Calculated properties

[DFT-r2SCAN] Ca2Co12P7 (calcium cobalt phosphide) in P-6: plasma frequency ωp = 1.38 eV, RMS Fermi velocity = 1.99 ×10⁵ m/s, bulk resistivity × electron mean free path = 55.9 ×10⁻¹⁶ Ω m², ħω_p,min = 0.88 eV, maximum plasma energy ħω_p = 2.04 eV, ρ0λ along the best axis = 27.6 ×10⁻¹⁶ Ω m²
[DFT-r2SCAN] V4W2C3As3 in C2/c: plasma frequency ωp = 3.94 eV, RMS Fermi velocity = 3.68 ×10⁵ m/s, bulk resistivity × electron mean free path = 12.4 ×10⁻¹⁶ Ω m², ħω_p,min = 3.77 eV, maximum plasma energy ħω_p = 4.03 eV, ρ0λ along the best axis = 11.3 ×10⁻¹⁶ Ω m²
[DFT-r2SCAN] SrAgP (strontium silver phosphide) in P-6m2: plasma frequency ωp = 1.09 eV, RMS Fermi velocity = 3.24 ×10⁵ m/s, bulk resistivity × electron mean free path = 151 ×10⁻¹⁶ Ω m², ħω_p,min = 0.84 eV, maximum plasma energy ħω_p = 1.20 eV, ρ0λ along the best axis = 141 ×10⁻¹⁶ Ω m²
[DFT-r2SCAN] Ca-La-Pd-Sn compound CaLaPdSn2 in C2/m: plasma frequency ωp = 2.66 eV, RMS Fermi velocity = 4.08 ×10⁵ m/s, bulk resistivity × electron mean free path = 30.3 ×10⁻¹⁶ Ω m², ħω_p,min = 2.26 eV, maximum plasma energy ħω_p = 3.18 eV, ρ0λ along the best axis = 22.9 ×10⁻¹⁶ Ω m²
[DFT-r2SCAN] Sc-Mg-Cu compound Sc6MgCu5 in Cmmm: plasma frequency ωp = 4.02 eV, RMS Fermi velocity = 4.02 ×10⁵ m/s, bulk resistivity × electron mean free path = 12.8 ×10⁻¹⁶ Ω m², ħω_p,min = 3.92 eV, maximum plasma energy ħω_p = 4.09 eV, ρ0λ along the best axis = 12.1 ×10⁻¹⁶ Ω m²
[DFT-r2SCAN] Ti4TaAl3 in P4/mmm: plasma frequency ωp = 2.52 eV, RMS Fermi velocity = 2.52 ×10⁵ m/s, bulk resistivity × electron mean free path = 20.4 ×10⁻¹⁶ Ω m², ħω_p,min = 1.65 eV, maximum plasma energy ħω_p = 2.86 eV, ρ0λ along the best axis = 16.0 ×10⁻¹⁶ Ω m²
[DFT-r2SCAN] Zr5Mn4Zn in P4/mmm: plasma frequency ωp = 2.99 eV, RMS Fermi velocity = 3.45 ×10⁵ m/s, bulk resistivity × electron mean free path = 20.4 ×10⁻¹⁶ Ω m², ħω_p,min = 1.07 eV, maximum plasma energy ħω_p = 3.59 eV, ρ0λ along the best axis = 14.4 ×10⁻¹⁶ Ω m²
[DFT-r2SCAN] LaPd4S2 (lanthanum palladium sulfide) in P4_2/mnm: plasma frequency ωp = 2.58 eV, RMS Fermi velocity = 3.11 ×10⁵ m/s, bulk resistivity × electron mean free path = 25.2 ×10⁻¹⁶ Ω m², ħω_p,min = 1.91 eV, maximum plasma energy ħω_p = 3.56 eV, ρ0λ along the best axis = 14.5 ×10⁻¹⁶ Ω m²
[DFT-r2SCAN] PrRh2B2C in I4/mmm: plasma frequency ωp = 4.61 eV, RMS Fermi velocity = 5.75 ×10⁵ m/s, bulk resistivity × electron mean free path = 14.2 ×10⁻¹⁶ Ω m², ħω_p,min = 4.26 eV, maximum plasma energy ħω_p = 4.77 eV, ρ0λ along the best axis = 13.4 ×10⁻¹⁶ Ω m²
[DFT-r2SCAN] Ba3YbTa2O9 (barium ytterbium tantalum oxide) in P-3m1: plasma frequency ωp = 0.55 eV, RMS Fermi velocity = 1.18 ×10⁵ m/s, bulk resistivity × electron mean free path = 296 ×10⁻¹⁶ Ω m², ħω_p,min = 0.55 eV, maximum plasma energy ħω_p = 0.57 eV, ρ0λ along the best axis = 286 ×10⁻¹⁶ Ω m²
[r2SCAN+rVV10] InZr4S8 (indium zirconium sulfide) in R-3m: plasma frequency ωp = 1.97 eV, RMS Fermi velocity = 3.54 ×10⁵ m/s, bulk resistivity × electron mean free path = 46.5 ×10⁻¹⁶ Ω m², ħω_p,min = 0.81 eV, maximum plasma energy ħω_p = 2.35 eV, ρ0λ along the best axis = 33.3 ×10⁻¹⁶ Ω m²
[r2SCAN+U] RbNi(CO3)2 in C2/c: plasma frequency ωp = 0.59 eV, RMS Fermi velocity = 0.59 ×10⁵ m/s, bulk resistivity × electron mean free path = 103 ×10⁻¹⁶ Ω m², ħω_p,min = 0.29 eV, maximum plasma energy ħω_p = 0.71 eV, ρ0λ along the best axis = 71.9 ×10⁻¹⁶ Ω m²
[DFT-r2SCAN] Hf-Cu-Al compound Hf2CuAl in Amm2: plasma frequency ωp = 4.13 eV, RMS Fermi velocity = 3.69 ×10⁵ m/s, bulk resistivity × electron mean free path = 11.6 ×10⁻¹⁶ Ω m², ħω_p,min = 3.15 eV, maximum plasma energy ħω_p = 5.24 eV, ρ0λ along the best axis = 7.96 ×10⁻¹⁶ Ω m²
[DFT-r2SCAN] Mn-Ru-Pt compound Mn6RuPt in P4/mmm: plasma frequency ωp = 3.87 eV, RMS Fermi velocity = 4.46 ×10⁵ m/s, bulk resistivity × electron mean free path = 15.3 ×10⁻¹⁶ Ω m², ħω_p,min = 2.88 eV, maximum plasma energy ħω_p = 4.28 eV, ρ0λ along the best axis = 12.7 ×10⁻¹⁶ Ω m²
[DFT-r2SCAN] Pd4SnB (palladium tin boride) in Cmc2_1: plasma frequency ωp = 4.07 eV, RMS Fermi velocity = 5.13 ×10⁵ m/s, bulk resistivity × electron mean free path = 16.4 ×10⁻¹⁶ Ω m², ħω_p,min = 3.48 eV, maximum plasma energy ħω_p = 4.84 eV, ρ0λ along the best axis = 12.5 ×10⁻¹⁶ Ω m²
[r2SCAN+rVV10] CoNb2Se4S2 in C2/m: plasma frequency ωp = 1.96 eV, RMS Fermi velocity = 5.28 ×10⁵ m/s, bulk resistivity × electron mean free path = 70.7 ×10⁻¹⁶ Ω m², ħω_p,min = 0.12 eV, maximum plasma energy ħω_p = 3.35 eV, ρ0λ along the best axis = 24.5 ×10⁻¹⁶ Ω m²
[DFT-r2SCAN] Y-Ru-Zn compound Y4RuZn in C2/c: plasma frequency ωp = 1.96 eV, RMS Fermi velocity = 2.26 ×10⁵ m/s, bulk resistivity × electron mean free path = 31.7 ×10⁻¹⁶ Ω m², ħω_p,min = 1.81 eV, maximum plasma energy ħω_p = 2.12 eV, ρ0λ along the best axis = 28.2 ×10⁻¹⁶ Ω m²
[DFT-r2SCAN] Pr-Pt compound PrPt in Pnma: plasma frequency ωp = 3.66 eV, RMS Fermi velocity = 4.84 ×10⁵ m/s, bulk resistivity × electron mean free path = 18.6 ×10⁻¹⁶ Ω m², ħω_p,min = 2.99 eV, maximum plasma energy ħω_p = 4.03 eV, ρ0λ along the best axis = 14.8 ×10⁻¹⁶ Ω m²
[DFT-r2SCAN] Ba-Ni-Cu compound BaNi2Cu in R3m: plasma frequency ωp = 4.28 eV, RMS Fermi velocity = 5.03 ×10⁵ m/s, bulk resistivity × electron mean free path = 15.2 ×10⁻¹⁶ Ω m², ħω_p,min = 2.42 eV, maximum plasma energy ħω_p = 4.96 eV, ρ0λ along the best axis = 11.4 ×10⁻¹⁶ Ω m²
[DFT-r2SCAN] ZrRh6Ge4 (zirconium rhodium germanide) in P-6m2: plasma frequency ωp = 3.09 eV, RMS Fermi velocity = 3.91 ×10⁵ m/s, bulk resistivity × electron mean free path = 21.7 ×10⁻¹⁶ Ω m², ħω_p,min = 2.75 eV, maximum plasma energy ħω_p = 3.68 eV, ρ0λ along the best axis = 17.4 ×10⁻¹⁶ Ω m²
[DFT-r2SCAN] Lu3C2H in Immm: plasma frequency ωp = 0.51 eV, RMS Fermi velocity = 2.63 ×10⁵ m/s, bulk resistivity × electron mean free path = 563 ×10⁻¹⁶ Ω m², ħω_p,min = 0.33 eV, maximum plasma energy ħω_p = 0.67 eV, ρ0λ along the best axis = 360 ×10⁻¹⁶ Ω m²
[DFT-r2SCAN] ZrOsP (zirconium osmium phosphide) in Pnma: plasma frequency ωp = 2.98 eV, RMS Fermi velocity = 3.06 ×10⁵ m/s, bulk resistivity × electron mean free path = 18.7 ×10⁻¹⁶ Ω m², ħω_p,min = 2.61 eV, maximum plasma energy ħω_p = 3.52 eV, ρ0λ along the best axis = 14.8 ×10⁻¹⁶ Ω m²
[r2SCAN+rVV10] Th6Si2PTe3 in C2/m: plasma frequency ωp = 3.03 eV, RMS Fermi velocity = 4.27 ×10⁵ m/s, bulk resistivity × electron mean free path = 24.7 ×10⁻¹⁶ Ω m², ħω_p,min = 1.79 eV, maximum plasma energy ħω_p = 3.54 eV, ρ0λ along the best axis = 19.2 ×10⁻¹⁶ Ω m²
[DFT-r2SCAN] AgBi2IrO8 (silver bismuth iridium oxide) in Cmmm: plasma frequency ωp = 1.54 eV, RMS Fermi velocity = 3.14 ×10⁵ m/s, bulk resistivity × electron mean free path = 69.7 ×10⁻¹⁶ Ω m², ħω_p,min = 1.47 eV, maximum plasma energy ħω_p = 1.62 eV, ρ0λ along the best axis = 64.6 ×10⁻¹⁶ Ω m²
[DFT-r2SCAN] PtSbSe in P3m1: plasma frequency ωp = 5.56 eV, RMS Fermi velocity = 7.98 ×10⁵ m/s, bulk resistivity × electron mean free path = 14.1 ×10⁻¹⁶ Ω m², ħω_p,min = 4.89 eV, maximum plasma energy ħω_p = 5.86 eV, ρ0λ along the best axis = 12.8 ×10⁻¹⁶ Ω m²
[r2SCAN+rVV10] IrCl4F6 in P2_1/c: plasma frequency ωp = 0.24 eV, RMS Fermi velocity = 0.55 ×10⁵ m/s, bulk resistivity × electron mean free path = 525 ×10⁻¹⁶ Ω m², ħω_p,min = 0.21 eV, maximum plasma energy ħω_p = 0.28 eV, ρ0λ along the best axis = 381 ×10⁻¹⁶ Ω m²
[DFT-r2SCAN] MnFeP2 in Pmc21: plasma frequency ωp = 1.95 eV, RMS Fermi velocity = 2.29 ×10⁵ m/s, bulk resistivity × electron mean free path = 32.2 ×10⁻¹⁶ Ω m², ħω_p,min = 1.52 eV, maximum plasma energy ħω_p = 2.20 eV, ρ0λ along the best axis = 26.0 ×10⁻¹⁶ Ω m²
[DFT-r2SCAN] CaRhPd2B (calcium rhodium palladium boride) in P4/mmm: plasma frequency ωp = 2.69 eV, RMS Fermi velocity = 5.31 ×10⁵ m/s, bulk resistivity × electron mean free path = 44.3 ×10⁻¹⁶ Ω m², ħω_p,min = 2.51 eV, maximum plasma energy ħω_p = 3.02 eV, ρ0λ along the best axis = 36.2 ×10⁻¹⁶ Ω m²
[DFT-r2SCAN] Cu-Zn-Al compound Cu8ZnAl2 in P-1: plasma frequency ωp = 8.29 eV, RMS Fermi velocity = 10.7 ×10⁵ m/s, bulk resistivity × electron mean free path = 7.91 ×10⁻¹⁶ Ω m², ħω_p,min = 8.11 eV, maximum plasma energy ħω_p = 8.46 eV, ρ0λ along the best axis = 7.63 ×10⁻¹⁶ Ω m²
[DFT-r2SCAN] Y-Au-Al compound YAuAl2 in Cmcm: plasma frequency ωp = 3.66 eV, RMS Fermi velocity = 6.26 ×10⁵ m/s, bulk resistivity × electron mean free path = 24.8 ×10⁻¹⁶ Ω m², ħω_p,min = 3.50 eV, maximum plasma energy ħω_p = 3.83 eV, ρ0λ along the best axis = 21.9 ×10⁻¹⁶ Ω m²
[DFT-r2SCAN] V-Co-Pt compound VCoPt14 in P4/mmm: plasma frequency ωp = 4.76 eV, RMS Fermi velocity = 3.25 ×10⁵ m/s, bulk resistivity × electron mean free path = 8.07 ×10⁻¹⁶ Ω m², ħω_p,min = 3.99 eV, maximum plasma energy ħω_p = 5.10 eV, ρ0λ along the best axis = 7.30 ×10⁻¹⁶ Ω m²
[DFT-r2SCAN] Mg-Ti-Pt compound Mg2Ti2Pt3 in R3m: plasma frequency ωp = 0.33 eV, RMS Fermi velocity = 2.03 ×10⁵ m/s, bulk resistivity × electron mean free path = 963 ×10⁻¹⁶ Ω m², ħω_p,min = 0.31 eV, maximum plasma energy ħω_p = 0.37 eV, ρ0λ along the best axis = 828 ×10⁻¹⁶ Ω m²